DFT results

[RPBE on rescaled r2SCAN geometries] Mo [Im-3m], substitutional Ti-Cl pair (both on Mo sites), 108-site supercell, 4.15 Å apart, on lattice sites 4.46 Å apart, sharing 2 host neighbours (remark: the same calculation in r2SCAN missed its lab check on indium's pairs in Cu and Ag): E_bind (> 0 attractive, < 0 repulsive) = 0.006 eV
[DFT (r2SCAN)] Ru [P63/mmc], Mo_Ru-C_i pair, 96-site supercell, 4.53 Å apart, sharing 1 host neighbour, C beside 6 Ru (remark: not checked against measurements; may not be converged with the k-mesh): E_bind (> 0 attractive, < 0 repulsive) = 0.008 eV
[PBEsol on rescaled r2SCAN geometries] Cu [Fm-3m], substitutional Mn-Si pair (both on Cu sites), 108-site supercell, 2.60 Å apart, on lattice sites 2.53 Å apart, sharing 4 host neighbours (remark: the same calculation in r2SCAN missed its lab check on indium's pairs in Cu and Ag): E_bind (> 0 attractive, < 0 repulsive) = 0.048 eV